{"compound": "TiS", "space_group": "P6_3/mmc, #194", "method": "PBEsol+DMFT", "largest persistent d-electron local moment in the paramagnet [μB]": 0.203, "maximum short-time (τ = 0) d-shell moment [μB]": 1.621, "effective mass enhancement": 1.285}
{"compound": "NbNaKCl2Br4", "space_group": "C2/m, #12", "system": "2/2 SL", "method": "PBEsol+DMFT", "largest persistent d-electron local moment in the paramagnet [μB]": 0.944, "maximum short-time (τ = 0) d-shell moment [μB]": 1.645}
{"compound": "WMoB4", "space_group": "R3m, #160", "system": "1/1 SL", "method": "PBEsol+DMFT", "largest persistent d-electron local moment in the paramagnet [μB]": 0.072, "maximum short-time (τ = 0) d-shell moment [μB]": 1.723, "effective mass enhancement": 1.044}
{"compound": "Fe3Ir4Cu", "space_group": "P4/mmm", "method": "PBEsol+DMFT", "remark": "not the ground state", "largest persistent d-electron local moment in the paramagnet [μB]": 2.217, "maximum short-time (τ = 0) d-shell moment [μB]": 2.552}
{"compound": "NiPtIr2", "space_group": "I-4m2, #119", "method": "PBEsol+DMFT", "largest persistent d-electron local moment in the paramagnet [μB]": 0.205, "maximum short-time (τ = 0) d-shell moment [μB]": 1.057, "effective mass enhancement": 1.284}
{"compound": "Ni2Co2PtHf", "space_group": "Imm2, #44", "system": "1/1 SL", "method": "PBEsol+DMFT", "largest persistent d-electron local moment in the paramagnet [μB]": 0.801, "maximum short-time (τ = 0) d-shell moment [μB]": 1.573, "effective mass enhancement": 2.097}
{"compound": "Li2Ni3Cu3", "space_group": "R-3m, #166", "system": "2/2 SL", "method": "PBEsol+DMFT", "largest persistent d-electron local moment in the paramagnet [μB]": 0.270, "maximum short-time (τ = 0) d-shell moment [μB]": 0.990, "effective mass enhancement": 2.009}
{"compound": "CrCu2SbTe4", "space_group": "R-3m, #166", "system": "1/1 SL", "method": "PBEsol+DMFT", "largest persistent d-electron local moment in the paramagnet [μB]": 3.549, "maximum short-time (τ = 0) d-shell moment [μB]": 3.727}
{"compound": "Co8RhPt", "space_group": "P4/m, #83", "system": "1/1 SL", "method": "PBEsol+DMFT", "largest persistent d-electron local moment in the paramagnet [μB]": 0.755, "maximum short-time (τ = 0) d-shell moment [μB]": 1.630, "effective mass enhancement": 2.142}
{"compound": "NbVTe4", "space_group": "P-3m1", "system": "1 + 1 superlattice", "method": "PBEsol+DMFT", "largest persistent d-electron local moment in the paramagnet [μB]": 1.111, "maximum short-time (τ = 0) d-shell moment [μB]": 2.182, "effective mass enhancement": 1.685}
{"compound": "TiNi martensite", "method": "PBEsol+DMFT", "largest persistent d-electron local moment in the paramagnet [μB]": 0.114, "maximum short-time (τ = 0) d-shell moment [μB]": 1.630, "effective mass enhancement": 1.208}
{"compound": "MoAs2", "space_group": "Cmc2_1, #36", "method": "PBEsol+DMFT", "largest persistent d-electron local moment in the paramagnet [μB]": 0.074, "maximum short-time (τ = 0) d-shell moment [μB]": 1.733, "effective mass enhancement": 1.108}
{"compound": "SnAgCo2", "space_group": "P4/mmm, #123", "method": "PBEsol+DMFT", "largest persistent d-electron local moment in the paramagnet [μB]": 0.614, "maximum short-time (τ = 0) d-shell moment [μB]": 1.478, "effective mass enhancement": 2.145}
{"compound": "Rh4La2Si4ON", "space_group": "P4/mmm, #123", "system": "1/1 SL", "method": "PBEsol+DMFT", "largest persistent d-electron local moment in the paramagnet [μB]": 0.058, "maximum short-time (τ = 0) d-shell moment [μB]": 1.156, "effective mass enhancement": 1.028}
{"compound": "MnCo2Al2Ga2", "space_group": "P4/mmm", "system": "2 + 2 superlattice", "method": "PBEsol+DMFT", "largest persistent d-electron local moment in the paramagnet [μB]": 1.555, "maximum short-time (τ = 0) d-shell moment [μB]": 2.358, "effective mass enhancement": 2.635}
{"compound": "GaFeCo2", "space_group": "Fm-3m, #225", "method": "PBEsol+DMFT", "largest persistent d-electron local moment in the paramagnet [μB]": 2.579, "maximum short-time (τ = 0) d-shell moment [μB]": 2.785}
{"compound": "PdNiCaGeSi", "space_group": "Pma2, #28", "system": "2/2 SL", "method": "PBEsol+DMFT", "largest persistent d-electron local moment in the paramagnet [μB]": 0.046, "maximum short-time (τ = 0) d-shell moment [μB]": 0.965, "effective mass enhancement": 1.077}
{"compound": "Pd2Te", "space_group": "P63/mmc", "method": "PBEsol+DMFT", "largest persistent d-electron local moment in the paramagnet [μB]": 0.027, "maximum short-time (τ = 0) d-shell moment [μB]": 0.709, "effective mass enhancement": 1.042}
{"compound": "VS2", "space_group": "P-3m1, #164", "method": "PBEsol+DMFT", "largest persistent d-electron local moment in the paramagnet [μB]": 0.347, "maximum short-time (τ = 0) d-shell moment [μB]": 1.821, "effective mass enhancement": 1.352}
{"compound": "AlCo3", "space_group": "Fm-3m, #225", "method": "PBEsol+DMFT", "largest persistent d-electron local moment in the paramagnet [μB]": 1.539, "maximum short-time (τ = 0) d-shell moment [μB]": 1.845, "effective mass enhancement": 4.601}
{"compound": "Nb3Hf3Si2", "space_group": "R-3, #148", "system": "2/2 SL", "method": "PBEsol+DMFT", "largest persistent d-electron local moment in the paramagnet [μB]": 0.129, "maximum short-time (τ = 0) d-shell moment [μB]": 1.730, "effective mass enhancement": 1.054}
{"compound": "WVC2", "space_group": "Imm2, #44", "method": "PBEsol+DMFT", "largest persistent d-electron local moment in the paramagnet [μB]": 0.235, "maximum short-time (τ = 0) d-shell moment [μB]": 1.746, "effective mass enhancement": 1.162}
{"compound": "CaCo2SiGe", "space_group": "I4mm", "method": "PBEsol+DMFT", "largest persistent d-electron local moment in the paramagnet [μB]": 0.098, "maximum short-time (τ = 0) d-shell moment [μB]": 1.369, "effective mass enhancement": 1.248}
{"compound": "VGe2", "space_group": "I4/mmm, #139", "method": "PBEsol+DMFT", "largest persistent d-electron local moment in the paramagnet [μB]": 0.206, "maximum short-time (τ = 0) d-shell moment [μB]": 1.903, "effective mass enhancement": 1.252}